DFT results

crystal  space group  theory  elastic constant (C46) [GPa]
BiAuF₈  P2₁/m  r2SCAN+rVV10  0.5